NiPtFe2 in #10, uniaxial strain ε = +3% along [010] by DFT-PBE => magnetic moment 1.63 μB per atom